a-SiO<sub>2</sub> with a surface OH coverage of 4.1 per nm², reaction OH* + phenol → OPh* + H2O, 1.45 nm² periodic slab model
functional: HSE06-D3(BJ)//r2SCAN+rVV10
remark: r2SCAN+rVV10 missed its lab check on barriers; one patch of a glass that a learned potential made; the slab has a lower form
E<sub>TS</sub> relative to the separated reactants: 0.35 eV

2O_S (adjacent sites, opposite S planes) in freestanding 1L 2H-MoS<sub>2</sub>
functional: rev-vdW-DF2
charge state with the lowest formation energy at midgap E<sub>F</sub>: 0.00 e

gaseous Mo(CO)4(PMe3), name: tetracarbonyl(trimethylphosphine)molybdenum
functional: binary-encounter-Bethe (BEB) theory on Hartree-Fock orbitals with an ωB97M-V threshold
remark: not checked against measurements; Hartree-Fock's electronic state may differ from DFT's
σ<sub>ion</sub> (total, electron impact, 8 eV): 0.304 Å²
σ<sub>ion</sub> (total, electron impact, 10 eV): 1.52 Å²
σ<sub>ion</sub> (total, electron impact, 12 eV): 2.78 Å²
σ<sub>ion</sub> (total, electron impact, 15 eV): 4.71 Å²
σ<sub>ion</sub> (total, electron impact, 20 eV): 9.57 Å²
σ<sub>ion</sub> (total, electron impact, 30 eV): 18.2 Å²

gas-phase dissociative ionization e⁻ + Si(O)MeCl → Si(O)Me + Cl⁺ + 2 e⁻
functional: B2GP-PLYP-D3(BJ)//ωB97X-D3(BJ)
remark: not checked against measurements
0 K thermochemical threshold energy: 17.39 eV